r2SCAN meta-GGA gives RuCoNi (C2/m) a net magnetic moment μ of 1.1 Bohr magnetons per atom.

EAM (force field) predicts that Ni4CuCo3 (P2/m) has a transverse sound velocity vt of the polycrystalline aggregate of 2.905 km s⁻¹ and a Debye temperature (elastic) of 433.7 K.